First-principles data

* pristine W(110), Hf(NO3)4 adsorbed on a full inhibitor layer of butanethiol (bound by BuSH → C4H9S* + ½ H2; 6.1 per nm²), slab cell with a surface area of 1.48 nm²: transition-state theory on rev-vdW-DF2//r2SCAN+rVV10 (remark: not checked against measurements; the adsorbed precursor is ionized, so this holds only at about one per cell; with estimated vibrations) kB T² d ln k_des/dT for molecular desorption at 250 °C 0.71 eV, log10 of the molecular desorption rate constant in s⁻¹ at 150 °C 9.1, log10 of the molecular desorption rate constant in s⁻¹ at 250 °C 10.8, log10 of the molecular desorption rate constant in s⁻¹ at 350 °C 11.9
* a-HfO2 with a surface OH coverage of 6.7 per nm², tetrakis(dimethylamido)hafnium adsorbed on a full inhibitor layer of 1,2-ethanedithiol (bound by ethanedithiol + OH* → C2H5S2* + H2O; 3.3 per nm²), slab cell with a surface area of 1.19 nm²: transition-state theory on HSE06-D3(BJ)//r2SCAN+rVV10 (remark: not checked against measurements; one patch of a glass that a learned potential made; with estimated vibrations) kB T² d ln k_des/dT for molecular desorption at 250 °C 0.85 eV, log10 of the molecular desorption rate constant in s⁻¹ at 150 °C 10.4, log10 of the molecular desorption rate constant in s⁻¹ at 250 °C 12.3